* FeCo<sub>8</sub> intermetallic in #139, (100)-oriented surface, 11.1 Å thick layer: DFT-r2SCAN net moment 1.9 μB per atom
* CdZn<sub>3</sub>Se<sub>4</sub> (cadmium zinc selenide) in #115, point defect S<sub>Se</sub> (next to 4 Zn), 1 out of 16: PET-OMat-S (machine-learned potential) substitution energy -0.1 eV